Computed values

Q: What does RPBE//rev-vdW-DF2 give for the reaction 5 TiF4(g) + 13 SiH3CH3(g) → Ti5Si3(s) + 10 SiH2F2(g) + 3 H2(g) + 13 CH4(g) (remark: this method missed its lab check, putting depositions too far uphill)?
A: The ΔE_elec of reaction is -3.99 eV, the Gibbs free energy of reaction at 200 °C and 1 bar partial pressure of each gas is -6.85 eV, the Gibbs free energy of reaction at 300 °C and 1 bar partial pressure of each gas is -7.58 eV and the Gibbs free energy of reaction at 400 °C and 1 bar partial pressure of each gas is -8.31 eV.

Q: What does optB88-vdW//rev-vdW-DF2 give for the reaction 40/13 ZrAl3(s) + Zr(N(CH3)2)4(g) → 17/13 Al4C3(s) + 4 AlN(s) + 53/13 ZrC(s) + 12 H2(g) (remark: this method missed its lab check, putting depositions too far uphill)?
A: The ΔE_elec of reaction is -12.06 eV, the Gibbs free energy of reaction at 200 °C and 1 bar partial pressure of each gas is -19.90 eV, the Gibbs free energy of reaction at 300 °C and 1 bar partial pressure of each gas is -20.97 eV and the Gibbs free energy of reaction at 400 °C and 1 bar partial pressure of each gas is -22.07 eV.

Q: What does RPBE//rev-vdW-DF2 give for the reaction TaH3Cp2(g) + Si2H6(g) → TaSi2(s) + 2 CpH(g) + 7/2 H2(g) (remark: this method missed its lab check, putting depositions too far uphill)?
A: The ΔE_elec of reaction is -0.79 eV, the Gibbs free energy of reaction at 200 °C and 1 bar partial pressure of each gas is -2.88 eV, the Gibbs free energy of reaction at 300 °C and 1 bar partial pressure of each gas is -3.31 eV and the Gibbs free energy of reaction at 400 °C and 1 bar partial pressure of each gas is -3.73 eV.

Q: What does optB88-vdW//rev-vdW-DF2 give for the reaction Co(iPr-amd)2(g) + 2 SiH3CH3(g) → CoSi2(s) + 2 HiPr-amd(g) + C2H4(g) + 3 H2(g) (HiPr-amd: N,N'-diisopropylacetamidine, iPr-amd: N,N'-diisopropylacetamidinate) (remark: this method missed its lab check, putting depositions too far uphill)?
A: The ΔE_elec of reaction is -1.26 eV, the Gibbs free energy of reaction at 200 °C and 1 bar partial pressure of each gas is -3.17 eV, the Gibbs free energy of reaction at 300 °C and 1 bar partial pressure of each gas is -3.54 eV and the Gibbs free energy of reaction at 400 °C and 1 bar partial pressure of each gas is -3.92 eV.

Task: estimate the r²SCAN+rVV10//rev-vdW-DF2 result for the reaction Zr(N(CH3)2)3Cp(g) + 4 Al(C2H5)3(g) → ZrAl3(s) + Al(C2H5)2Cp(g) + 3 CH3NCH2(g) + 10 C2H4(g) + 13/2 H2(g) (remark: this method missed its lab check, putting depositions too far uphill).
Answer: ΔE_elec of reaction 14.21 eV, Gibbs free energy of reaction at 200 °C and 1 bar partial pressure of each gas 2.63 eV, Gibbs free energy of reaction at 300 °C and 1 bar partial pressure of each gas 0.61 eV and Gibbs free energy of reaction at 400 °C and 1 bar partial pressure of each gas -1.40 eV

Q: What does RPBE//rev-vdW-DF2 give for the reaction MoO2Br2(g) + 3/2 Si2Cl6(g) + 13/2 H2(g) → MoSi2(s) + SiBr2(g) + 9 HCl(g) + 2 H2O(g) (remark: this method missed its lab check, putting depositions too far uphill)?
A: The ΔE_elec of reaction is 5.36 eV, the Gibbs free energy of reaction at 200 °C and 1 bar partial pressure of each gas is 3.28 eV, the Gibbs free energy of reaction at 300 °C and 1 bar partial pressure of each gas is 2.79 eV and the Gibbs free energy of reaction at 400 °C and 1 bar partial pressure of each gas is 2.31 eV.

Task: estimate the RPBE//rev-vdW-DF2 result for the reaction TiCpCl3(g) + 1/2 H2(g) + 7/2 SiH4(g) → TiSi2(s) + 3/2 SiCl2(g) + 5 CH4(g) (remark: this method missed its lab check, putting depositions too far uphill).
Answer: ΔE_elec of reaction -3.79 eV, Gibbs free energy of reaction at 200 °C and 1 bar partial pressure of each gas -3.93 eV, Gibbs free energy of reaction at 300 °C and 1 bar partial pressure of each gas -4.13 eV and Gibbs free energy of reaction at 400 °C and 1 bar partial pressure of each gas -4.33 eV

Q: What does optB88-vdW//rev-vdW-DF2 give for the reaction Co(acac)2(g) + 4 Zn(C2H5)2(g) → Co(s) + 4 Zn(g) + 2 CH3CCH(g) + 8 C2H4(g) + 4 CO(g) + 7 H2(g) (acac: acetylacetonate) (remark: this method missed its lab check, putting depositions too far uphill)?
A: The ΔE_elec of reaction is 17.02 eV, the Gibbs free energy of reaction at 200 °C and 1 bar partial pressure of each gas is 1.87 eV, the Gibbs free energy of reaction at 300 °C and 1 bar partial pressure of each gas is -0.83 eV and the Gibbs free energy of reaction at 400 °C and 1 bar partial pressure of each gas is -3.52 eV.

Q: What does RPBE//rev-vdW-DF2 give for the reaction 1/2 [ScCl3]2(g) + 4 SiH4(g) → ScSi(s) + 3 SiH3Cl(g) + 7/2 H2(g) (remark: this method missed its lab check, putting depositions too far uphill)?
A: The ΔE_elec of reaction is 1.51 eV, the Gibbs free energy of reaction at 200 °C and 1 bar partial pressure of each gas is 0.43 eV, the Gibbs free energy of reaction at 300 °C and 1 bar partial pressure of each gas is 0.22 eV and the Gibbs free energy of reaction at 400 °C and 1 bar partial pressure of each gas is 0.00 eV.

Q: What does rev-vdW-DF2 give for the reaction Rh(hfac)(CO)2(g) + 10 H2O(g) → Rh(s) + 7 CO2(g) + 15/2 H2(g) + 6 HF(g) (hfac: hexafluoroacetylacetonate) (remark: this method missed its lab check, putting depositions too far uphill)?
A: The ΔE_elec of reaction is -0.21 eV, the Gibbs free energy of reaction at 200 °C and 1 bar partial pressure of each gas is -7.30 eV, the Gibbs free energy of reaction at 300 °C and 1 bar partial pressure of each gas is -8.45 eV and the Gibbs free energy of reaction at 400 °C and 1 bar partial pressure of each gas is -9.63 eV.

Task: estimate the r²SCAN+rVV10//rev-vdW-DF2 result for the reaction 2 Al(CH3CH(CH2)CH3)3(g) + Cu(acac)2(g) → CuAl2(s) + 3/2 CH3CHCHC(CH3)O(g) + 6 CH3C(CH2)CH3(g) + 5/2 CO(g) + 4 H2(g) (acac: acetylacetonate) (remark: this method missed its lab check, putting depositions too far uphill).
Answer: ΔE_elec of reaction 7.92 eV, Gibbs free energy of reaction at 200 °C and 1 bar partial pressure of each gas -1.27 eV, Gibbs free energy of reaction at 300 °C and 1 bar partial pressure of each gas -2.91 eV and Gibbs free energy of reaction at 400 °C and 1 bar partial pressure of each gas -4.55 eV

Task: estimate the optB88-vdW//rev-vdW-DF2 result for the reaction Mo((CH3)3CN)2Cl2(g) + SiH4(g) → Mo(s) + 2 CH3C(CH2)CH3(g) + SiCl2(g) + 3 H2(g) + N2(g) (remark: this method missed its lab check, putting depositions too far uphill).
Answer: ΔE_elec of reaction 2.86 eV, Gibbs free energy of reaction at 200 °C and 1 bar partial pressure of each gas -1.09 eV, Gibbs free energy of reaction at 300 °C and 1 bar partial pressure of each gas -1.80 eV and Gibbs free energy of reaction at 400 °C and 1 bar partial pressure of each gas -2.52 eV